DFT results

Task: estimate the HSE06 result for orthorhombic O4 Sn1 Ti1 (#65).
Answer: calculated least direct gap 3.69 eV

Q: What does r2SCAN+rVV10 give for orthorhombic Cl2 Cs1 I1 Sn1 (#26)?
A: The calculated least direct gap is 1.23 eV.

Task: estimate the HSE06 result for hexagonal Al10 O17 Si1 (#186).
Answer: calculated least direct gap 6.64 eV, density 3.15 g/cm³ and energy above competing phases 32 meV/atom

Q: What does HSE06 give for monoclinic I5 Li1 Zn1 (#5)?
A: The calculated least direct gap is 2.12 eV.

Q: What does HSE06 give for orthorhombic Ca2 Pb1 Se4 Sn1 (#65)?
A: The calculated least direct gap is 0.44 eV.

Q: What does HSE06 give for monoclinic Ag1 O4 P1 Zn1 (#14)?
A: The calculated least direct gap is 3.68 eV.

Q: What does HSE06 give for rhombohedral As2 Li4 Sr1 (#166)?
A: The calculated least direct gap is 2.12 eV.

Task: estimate the HSE06 result for rhombohedral Ca1 F1 N1 Sr1 (#160).
Answer: calculated least direct gap 2.94 eV